Computed values

* Pd2IrSe6 (space group #12): r2SCAN+rVV10 elastic constant C46 8.3 GPa
* ScPtCuAu (space group #119): r²SCAN n(Au 5d) per atom summed over filled states 9.6, occupied Au 5d band center relative to the Fermi level -5.49 eV